According to r²SCAN, BaLa2Hg6 (P6/mmm) has a bulk modulus of 48 GPa. According to r²SCAN+rVV10, AuSbTe (C2/c) has a bulk modulus of 38 GPa.